orthorhombic Ca2 In1 Zn5 (space group Cmcm, No. 63) | r2SCAN | plasma frequency 4.11 eV | rms Fermi velocity 5.08 ×10⁵ m/s | resistivity times mean free path 16.4 ×10⁻¹⁶ Ω m² | lowest plasma frequency 3.05 eV | highest plasma frequency 4.97 eV | resistivity times mean free path along best axis 12.0 ×10⁻¹⁶ Ω m²
tetragonal Mn3 Pt12 Sn1 (space group P4/mmm, No. 123) | r2SCAN | calculated band gap 0.00 eV
BiXeF9 (space group P-1) | r²SCAN+rVV10 | electrons per atom (filled shells, Bi 6s) 0.9 | band centre from the valence band top (filled shells, Bi 6s) -8.40 eV | electrons per atom (filled shells, Bi 6p) 0.8 | band centre from the valence band top (filled shells, Bi 6p) -3.71 eV | electrons per atom (filled shells, Xe 5p) 3.3 | band centre from the valence band top (filled shells, Xe 5p) -4.39 eV
cubic Mn4 Mo1 Ta1 (space group F-43m, No. 216) | r2SCAN | energy of formation 0.04 eV/atom
monoclinic Ba2 In3 Mg9 (space group C2/c, No. 15) | r2SCAN | states at the Fermi level 0.32 per eV per atom
monoclinic La6 N1 O5 (space group C2/m, No. 12) | r2SCAN | electrons per atom (filled shells, La 5d) 1.6 | band centre from the Fermi level (filled shells, La 5d) -3.19 eV | electrons per atom (filled shells, La 4f) 0.2 | band centre from the Fermi level (filled shells, La 4f) -2.95 eV | electrons per atom (filled shells, O 2p) 4.7 | band centre from the Fermi level (filled shells, O 2p) -5.25 eV
cubic Al1 Ba1 H6 Rb1 (space group F-43m, No. 216) | r2SCAN | nearest neighbours (Al–H) 1.75 Å | nearest neighbours (Ba–H) 2.85 Å | nearest neighbours (Rb–H) 2.85 Å
monoclinic Ir2 Mn2 Rh3 (space group C2/m, No. 12) | r2SCAN | nearest neighbours (Ir–Ir) 2.63 Å | nearest neighbours (Mn–Ir) 2.66 Å | nearest neighbours (Mn–Rh) 2.67 Å
orthorhombic Au4 Ga1 Sn1 (space group Cmc21, No. 36) | r2SCAN | resistivity times mean free path along worst axis 14.0 ×10⁻¹⁶ Ω m²
monoclinic In1 Mn1 Se3 Ti1 (space group P21/m, No. 11) | r2SCAN | elastic constant (C46) -0.5 GPa
HfRuSn (space group Pnma) | r2SCAN | interband ε2 (3 eV) 16 | interband ε2 (5 eV) 10
Li3IrH6 (space group Pnma) | r2SCAN | electron mass (along b) 0.39 m_e | electron mass (along a) 0.52 m_e | electron mass (along c) 0.79 m_e
monoclinic Mg2 O8 Rh3 (space group C2/m, No. 12) | r2SCAN | bulk over shear modulus 2.78 | longitudinal sound speed 6.00 km/s | transverse sound speed 2.96 km/s | mean sound speed 3.32 km/s | Debye temperature 442 K | minimum lattice thermal conductivity 1.3 W/(m K)
KSrHgBi (space group F-43m) | r²SCAN+rVV10 | gap slope with pressure 11.5 meV/GPa | calculated gap slope with log volume -0.31 eV | calculated least direct gap slope with log volume -0.34 eV | hydrostatic bulk modulus 27.0 GPa
RbCeSiS4 (space group P21) | HSE06 | calculated least direct gap 3.60 eV
tetragonal Ca2 F8 Np1 (space group I4/mmm, No. 139) | r²SCAN+U | energy of formation -4.09 eV/atom